DFT results

Within HSE06, MoTa12O33 in C2 is found to have an electronic part of the relative permittivity (ε_el) of 4.22, a refractive index of 2.06, a birefringence of 0.052, a reflectance in the transparent region below the gap of 0.119 and an electronic polarizability of 78.5 Å³ per formula unit.

Fe5O8 in C2/m (T = 300 K) was studied in r2SCAN+U, where its κ_L along a equals 5.2 W/(m K), its κ_ph ∥ b equals 7.0 W/(m K) and its κ_lat (c axis) equals 7.4 W/(m K).

In2CaSe4 in Cccm (T = 300 K) was studied in r2SCAN+rVV10, where its κ_ph equals 1.2 W/(m K), its phonon thermal conductivity of the isotopically pure crystal equals 1.3 W/(m K), its lattice thermal conductivity at a grain size of 100 nm equals 0.99 W/(m K), its lattice thermal diffusivity equals 0.86 mm²/s, its ρc_v equals 1.46 MJ/(m³ K) and its heat-capacity-weighted anharmonic linewidth-to-frequency ratio in percent equals 3.4.

AlCdSbS in R3m was studied in r2SCAN+rVV10 and r2SCAN, where its Tr(ε_∞)/3 equals 7.62.

Holes in Li2C2O4 in P21/c was studied in r2SCAN + SOC, where its thermoelectric power (TEP) at 300 K with doping of 1e+18 per cubic centimetre equals 808 uV/K, its thermoelectric power (TEP) at 300 K with doping of 1e+19 per cubic centimetre equals 610 uV/K, its thermoelectric power (TEP) at 300 K with doping of 1e+20 per cubic centimetre equals 411 uV/K and its thermoelectric power (TEP) at 300 K with doping of 1e+21 per cubic centimetre equals 212 uV/K.

Sn3PdSr in I4mm was studied in r2SCAN, where its centroid of the Sr-projected phonon DOS equals 81 cm⁻¹, its centroid of the Pd-projected phonon DOS equals 123 cm⁻¹ and its centroid of the Sn-projected phonon DOS equals 106 cm⁻¹.

Within r2SCAN, TiGa4O8 in C2/m (T = 600 K) is found to have a κ_L along a of 2.6 W/(m K), a κ_ph ∥ b of 8.1 W/(m K) and a κ_lat (c axis) of 3.4 W/(m K).

AcPb2NaSe4 in I4/mmm was studied in r2SCAN+rVV10, where its mean on-site force constant Φ_ii of Na equals 26 N/m, its mean on-site force constant Φ_ii of Pb equals 46 N/m, its mean on-site force constant Φ_ii of Ac equals 111 N/m and its mean on-site force constant Φ_ii of Se equals 63 N/m.

Within r2SCAN, ZnCaGe2N4 in I-4 is found to have a Ca root mean square displacement (1D RMSD) at 0 K of 0.050 Å, a Zn root mean square displacement (1D RMSD) at 0 K of 0.043 Å, a Ge root mean square displacement (1D RMSD) at 0 K of 0.034 Å and a N root mean square displacement (1D RMSD) at 0 K of 0.053 Å.

WTeO6 in R-3 was studied in r2SCAN (remark: without LO-TO splitting), where its maximum zone-center phonon frequency (no LO-TO splitting) equals 974 cm⁻¹.

SnInAuSe3 in Cmcm was studied in r2SCAN+rVV10, where its centroid of the Au-projected phonon DOS equals 74 cm⁻¹, its centroid of the In-projected phonon DOS equals 108 cm⁻¹, its centroid of the Sn-projected phonon DOS equals 85 cm⁻¹ and its centroid of the Se-projected phonon DOS equals 140 cm⁻¹.

Within r2SCAN, PrRhO3 in Pnma is found to have an isochoric specific heat capacity (298 K) of 0.339 J/g·K.